First-principles data

Calculations on the gas-phase dissociation MoO2(NMe2)⁻ → MoO(NMe2)⁻ + O with ωB97M-V//ωB97X-D3(BJ) (remark: not checked against measurements) yield a ΔE<sub>diss</sub>(0 K) of 7.28 eV.
Calculations on platinum on a lattice site (Pt<sub>Nb</sub>) in bcc Nb with DFT (PBEsol) (remark: this method makes the host too soft in shear; this method missed its lab check) yield a hydrostatic strain-induced shift in formation energy at ΔV/V = -1.5% of -70 meV, a hydrostatic strain-induced shift in formation energy at ΔV/V = +1.5% of 70 meV, an E<sub>f</sub>(ε) − E<sub>f</sub>(0) for biaxial strain ε = -2% in the (110) plane of -30 meV, an E<sub>f</sub>(ε) − E<sub>f</sub>(0) for biaxial strain ε = +2% in the (110) plane of 78 meV, a strain-induced shift in formation energy, uniaxial stress along [100], ε = -1% of -16 meV and a strain-induced shift in formation energy, uniaxial stress along [100], ε = +1% of 13 meV.
Calculations on the reaction Si-CH3 + HF → Si-F + CH4 of one molecule with one Si-CH3 bond in organosilicate glass (SiCOH) with two methyl groups to three Si (modelled as Si27C18O45H54) (at one 1.83 Å bond picked for a low transition state, with the attacked Si bonded to 3 O and 1 C, and the leaving C to 3 H and 1 Si at angles of 110°, 111° and 113° to the bond) with transition-state theory on r2SCAN+rVV10 (remark: not checked against measurements; the glass is a bond-switching model; no tunnelling or back reaction) yield a log₁₀ A (pre-exponential factor A in s⁻¹, with zero-point correction, 900 °C) of 12.5.
Calculations on gaseous CoF (name: cobalt monofluoride) with B2GP-PLYP-D3(BJ)//ωB97X-D3(BJ) (remark: not checked against measurements; a ground state's spin is unsure) yield a VIE of 8.53 eV, an ionization energy (adiabatic) of 8.47 eV, a vertical EA of 1.51 eV and an adiabatic electron affinity (AEA) of 1.58 eV.
With r2SCAN meta-GGA, we obtain for Sn migration by the vacancy mechanism in TiAlN2 (I41/amd) (an ordered alloy, on N's site, paired with a vacancy of N) (remark: this method missed its lab check; diffusion in real samples may be far faster) an activation energy of diffusion with equilibrium vacancies, referenced to N<sub>2</sub> of 6.24 eV.
With harmonic transition-state theory on rev-vdW-DF2, we obtain for the reaction Pt(CH3)2* → Pt(CH3)* + CH3* on Si-terminated PtSi(011) (axes b < a < c) (remark: this method missed its lab check on barriers; the barrier may be too low, as DFT didn't follow the whole path; an earlier saddle may be higher) a log10 of the reverse rate coefficient in s⁻¹ per surface site at 300 °C, for unit coverages of the reacting species of 5.2.
Calculations on t-phase ZrO<sub>2</sub> (P42/nmc) with 6.25% Ag (cation-site basis) and 4.69% compensating O vacancies (O-site basis) (0 GPa, Zr<sub>30</sub>Ag<sub>2</sub>O<sub>61</sub> quasirandom supercell, single configuration) with DFT-LDA (remark: not checked against measurements) yield a one third of the trace of the optical dielectric tensor of 5.56.
With ωB97M-V/SMD//B3LYP-D4, we obtain for the transition state in the aqueous oxidation of the Ge-H bond of GeH(GeH3)2-H (a cluster model of germanium) by H2O2 with F⁻ (3 further explicit waters, etchant at 1 mol/L, its parts already together, one-step oxidation; at this point: Ge-O forms, H-O forms, Ge-H breaks, O-O breaks and H transfer) (remark: probably too high, as this functional overestimates saddles with a long O-O bond) a Ge–H(leaving group) Wiberg bond index of 0.62, a central Ge atomic charge (IAO) of 0.19 e, an IAO charge on the leaving H of 0.05 e and a Wiberg bond order (WBO) of the forming germanium–oxygen bond of 0.13.
Calculations on In on Si's site in beta-Si3N4 (P63/m) with DD-RSH-CAM (remark: a lower state may be missing; this method missed its lab check on levels) yield a luminescence band width at 300 K for capture of an electron by the defect with charge 0 of 0.71 eV.
With RPBE, we obtain for off-center N_Si in Ni<sub>3</sub>Si (Pm-3m, cubic) (remark: not checked against measurements) a formation energy above that of the most favorable N site, at the Ni-rich extreme where the formation energy of a native defect falls to zero of 0.12 eV, a formation energy above that of the most favorable N site, at the Si-rich extreme where the formation energy of a native defect falls to zero of 1.74 eV and a relative formation energy of N (most stable site = 0) at chemical potentials midway between the two limits of 0.93 eV.
With RPA+rSE@PBEsol//r2SCAN+rVV10, we obtain for MeOH adsorbed on fluorinated monoclinic HfO2(-111), with 18.3 F per nm² (molecular adsorption, coverage 0.76 nm⁻²) (remark: not checked against measurements; the surface is metastable, as it has a lower form; a bond of the surface opens) an E<sub>ads</sub> (negative for stable adsorption) of -1.32 eV.
Calculations on YRhSn (P-62m, hexagonal) (r2SCAN-relaxed structure) with r2SCAN + Boltzmann transport with a constant mean free path (remark: this method missed its lab check; a component's sign depends on the scattering that is assumed; so anisotropic that a polycrystal's value can lie far from the mean) yield an ordinary R<sub>H</sub> at 295 K (H ∥ a, low-field limit, negative if electron-like) of -0.327 ×10⁻¹⁰ m³/C, an ordinary part of the weak-field Hall coefficient at 295 K for H//c (R<sub>H</sub> < 0 if electron-like) of 11.5 ×10⁻¹⁰ m³/C and an orientationally averaged weak-field ordinary Hall coefficient at 295 K of 3.61 ×10⁻¹⁰ m³/C.